{"compound": "Sn4CoFe(110) surface", "space_group": "I422", "system": "terminated by a half layer of Sn over Sn and FeCo", "method": "DFT (r2SCAN)", "avg. surface energy γs [J m-2]": 0.59, "average tensile surface stress (τ11 + τ22)/2 [N/m]": 2.1}
{"compound": "CuRhMg4(110) surface", "space_group": "I422", "system": "terminated by a half layer of Mg over Mg", "method": "DFT (r2SCAN)", "avg. surface energy γs [J m-2]": 1.18, "average tensile surface stress (τ11 + τ22)/2 [N/m]": 0.6}
{"compound": "Gd5Y11O24", "space_group": "P1", "system": "(001) surface, ending in Y3O4 over GdO2 and, on the other side, ending in O over YO, O and Y2O", "method": "DFT (r2SCAN)", "avg. surface energy γs [J m-2]": 1.31, "filled surface-state level above Ev [eV]": 0.26, "energy separation of unfilled surface states below the conduction-band bottom [eV]": 0.62, "average tensile surface stress (τ11 + τ22)/2 [N/m]": 0.2}
{"compound": "GaPd3Ca2Si4(100) surface", "space_group": "P-4m2", "system": "terminated by CaPd2Si2 over CaPdGaSi2 and, on the other side, terminated by CaPdGaSi2 over CaPd2Si2", "method": "DFT (r2SCAN)", "avg. surface energy γs [J m-2]": 1.14, "average tensile surface stress (τ11 + τ22)/2 [N/m]": 1.9}
{"compound": "VMn2NiP2", "space_group": "Pmc21", "system": "(001) surface, ending in V over Mn and, on the other side, ending in Mn over Ni", "method": "DFT (r2SCAN)", "avg. surface energy γs [J m-2]": 1.80, "average tensile surface stress (τ11 + τ22)/2 [N/m]": -1.2}
{"compound": "CoMnLaSi2(101) surface", "space_group": "I-4m2", "system": "terminated by Mn over Si and, on the other side, terminated by La over Co", "method": "DFT (r2SCAN)", "avg. surface energy γs [J m-2]": 1.64, "average tensile surface stress (τ11 + τ22)/2 [N/m]": 1.0}
{"compound": "Ba2LuIrO6", "space_group": "Fm-3m", "system": "(100) surface, ending in O over 2 Ba and, on the other side, ending in LuIrO4 over O", "method": "DFT (r2SCAN)", "avg. surface energy γs [J m-2]": 1.23, "average tensile surface stress (τ11 + τ22)/2 [N/m]": 1.3}
{"compound": "Mo2Gd2C3(100) surface", "space_group": "C2/m", "system": "terminated by C over Gd and, on the other side, terminated by Gd over Mo", "method": "DFT (r2SCAN)", "avg. surface energy γs [J m-2]": 2.21, "average tensile surface stress (τ11 + τ22)/2 [N/m]": 0.3}
{"compound": "Sc2RuZn3", "space_group": "R-3m", "system": "(10-11) surface, ending in half a plane of Sc over Zn and, on the other side, ending in half a plane of Sc over RuZn2", "method": "DFT (r2SCAN)", "avg. surface energy γs [J m-2]": 1.59, "average tensile surface stress (τ11 + τ22)/2 [N/m]": 1.3}
{"compound": "In6Ba11O3(110) surface", "space_group": "I4/mcm", "system": "terminated by a half layer of Ba over Ba6O4 and, on the other side, terminated by a half layer of Ba over Ba4In4", "method": "DFT (r2SCAN)", "avg. surface energy γs [J m-2]": 0.53, "average tensile surface stress (τ11 + τ22)/2 [N/m]": 0.6}
{"compound": "AlPt4Si3(100) surface", "space_group": "Pm", "system": "terminated by a half layer of Si over Si and 2 Pt and, on the other side, terminated by a half layer of Si over 2 Pt", "method": "DFT (r2SCAN)", "avg. surface energy γs [J m-2]": 1.85, "average tensile surface stress (τ11 + τ22)/2 [N/m]": 2.4}
{"compound": "Heusler AlCu2Sc(100) surface", "system": "terminated by 2 Cu over ScAl and, on the other side, terminated by ScAl over 2 Cu", "method": "DFT (r2SCAN)", "avg. surface energy γs [J m-2]": 1.85, "average tensile surface stress (τ11 + τ22)/2 [N/m]": 2.3}
{"compound": "Al8Mn4La(101) surface", "space_group": "I4/mmm", "system": "terminated by LaMn2Al2 over Al and, on the other side, terminated by Al over Al and Mn2Al2", "method": "DFT (r2SCAN)", "avg. surface energy γs [J m-2]": 1.51, "average tensile surface stress (τ11 + τ22)/2 [N/m]": 0.4}
{"compound": "Cu3O2AsF6(110) surface", "space_group": "C2/m", "system": "terminated by a half layer of F over O, 2 Cu, O, F and F and, on the other side, terminated by a half layer of F over 2 F", "method": "r2SCAN+rVV10", "avg. surface energy γs [J m-2]": 0.53, "average tensile surface stress (τ11 + τ22)/2 [N/m]": 0.0}
{"compound": "γ2-Al8Mn5(02-21) surface", "system": "terminated by Mn over 2 Al (out of 3 Al) and 2 Al and, on the other side, terminated by Mn over Al (out of 3 Al) and 2 Mn", "method": "DFT (r2SCAN)", "avg. surface energy γs [J m-2]": 1.62, "average tensile surface stress (τ11 + τ22)/2 [N/m]": 1.1}
{"compound": "Ti3Ge(101) surface", "space_group": "I-4", "system": "terminated by Ti over Ti and Ge and, on the other side, terminated by Ti over Ge", "method": "DFT (r2SCAN)", "avg. surface energy γs [J m-2]": 1.89, "average tensile surface stress (τ11 + τ22)/2 [N/m]": 0.7}
{"compound": "La4Sb3(211) surface", "space_group": "I-43d", "system": "terminated by a half layer of La over La and Sb", "method": "r2SCAN+rVV10", "avg. surface energy γs [J m-2]": 1.06, "average tensile surface stress (τ11 + τ22)/2 [N/m]": 0.4}
{"compound": "Mn2ZnTe4(111) surface", "space_group": "Fd-3m", "system": "terminated by Mn over Zn and, on the other side, terminated by Zn over 3 Te", "method": "r2SCAN+rVV10", "avg. surface energy γs [J m-2]": 0.59, "average tensile surface stress (τ11 + τ22)/2 [N/m]": -0.3}
{"compound": "AlAgGeO4(110) surface", "space_group": "I-4", "system": "terminated by O over Ge and, on the other side, terminated by O over AgAl", "method": "DFT (r2SCAN)", "avg. surface energy γs [J m-2]": 1.57, "filled surface-state level above Ev [eV]": 0.65, "average tensile surface stress (τ11 + τ22)/2 [N/m]": 0.1}
{"compound": "Pd2In3", "space_group": "P-3m1", "system": "(10-10) surface, ending in In over PdIn and, on the other side, ending in PdIn over PdIn", "method": "DFT (r2SCAN)", "avg. surface energy γs [J m-2]": 1.02, "average tensile surface stress (τ11 + τ22)/2 [N/m]": 0.9}
{"compound": "La4SiAs2(101) surface", "space_group": "I-42d", "system": "terminated by As over LaAs and, on the other side, terminated by LaAs over 2 La", "method": "r2SCAN+rVV10", "avg. surface energy γs [J m-2]": 1.10, "average tensile surface stress (τ11 + τ22)/2 [N/m]": 0.2}
{"compound": "Cu4CaP2(110) surface", "space_group": "P42/mnm", "system": "terminated by 2 Cu over 2 Cu and P and, on the other side, terminated by Ca2P2 over 2 Cu", "method": "DFT (r2SCAN)", "avg. surface energy γs [J m-2]": 1.15, "average tensile surface stress (τ11 + τ22)/2 [N/m]": 1.3}
{"compound": "ZnCaO2(110) surface", "space_group": "Pna21", "system": "terminated by O over Ca and Ca and, on the other side, terminated by Ca over O and Zn", "method": "DFT (r2SCAN)", "avg. surface energy γs [J m-2]": 0.98, "filled surface-state level above Ev [eV]": 0.14, "energy separation of unfilled surface states below the conduction-band bottom [eV]": 0.20, "average tensile surface stress (τ11 + τ22)/2 [N/m]": 0.8}
{"compound": "PdNbZr2(001) surface", "space_group": "P4/mmm", "system": "terminated by Pd over Zr and, on the other side, terminated by Zr over Nb", "method": "DFT (r2SCAN)", "avg. surface energy γs [J m-2]": 1.65, "average tensile surface stress (τ11 + τ22)/2 [N/m]": 0.6}
{"compound": "RbCrI3", "space_group": "C2/c", "system": "(001) surface, ending in I over Cr and, on the other side, ending in Rb over 2 I", "method": "r2SCAN+U+rVV10", "avg. surface energy γs [J m-2]": 0.28, "energy separation of unfilled surface states below the conduction-band bottom [eV]": 0.20, "average tensile surface stress (τ11 + τ22)/2 [N/m]": 0.1}
{"compound": "Pd2YGe(010) surface", "space_group": "Pnma", "system": "terminated by a half layer of Pd over Pd and, on the other side, terminated by a half layer of Pd over YGe", "method": "DFT (r2SCAN)", "avg. surface energy γs [J m-2]": 1.54, "average tensile surface stress (τ11 + τ22)/2 [N/m]": 0.8}
{"compound": "C15 Zn2Hf(111) surface", "space_group": "Fd-3m", "system": "terminated by 3 Zn over Hf and, on the other side, terminated by Hf over Zn", "method": "DFT (r2SCAN)", "avg. surface energy γs [J m-2]": 1.75, "average tensile surface stress (τ11 + τ22)/2 [N/m]": 1.7}
{"compound": "ScB4", "space_group": "P4/mbm", "system": "(110) surface, ending in B over 2 B and, on the other side, ending in Sc2B2 over B", "method": "DFT (r2SCAN)", "avg. surface energy γs [J m-2]": 2.59, "average tensile surface stress (τ11 + τ22)/2 [N/m]": 0.2}
{"compound": "Sc2Si9B36C", "space_group": "Cm", "system": "(20-1) surface, ending in Si3B3C over Si and, on the other side, ending in 2 Sc over Si", "method": "DFT (r2SCAN)", "avg. surface energy γs [J m-2]": 2.26, "average tensile surface stress (τ11 + τ22)/2 [N/m]": -0.6}
{"compound": "IrRu7O16(001) surface", "space_group": "Immm", "system": "terminated by Ru2O4 over Ru2O4 and RuIrO4 and, on the other side, terminated by Ru2O4 over RuIrO4", "method": "DFT (r2SCAN)", "avg. surface energy γs [J m-2]": 2.09, "average tensile surface stress (τ11 + τ22)/2 [N/m]": -0.4}
{"compound": "Ir3MnLa2(0001) surface", "space_group": "R-3m", "system": "terminated by Mn over La and, on the other side, terminated by La over 3 Ir", "method": "DFT (r2SCAN)", "avg. surface energy γs [J m-2]": 1.54, "average tensile surface stress (τ11 + τ22)/2 [N/m]": 3.1}
{"compound": "NbTi5Sb2(110) surface", "space_group": "P-4m2", "system": "terminated by 2 Sb over 2 Ti and, on the other side, terminated by 2 Ti over TiNb", "method": "DFT (r2SCAN)", "avg. surface energy γs [J m-2]": 1.66, "average tensile surface stress (τ11 + τ22)/2 [N/m]": 2.2}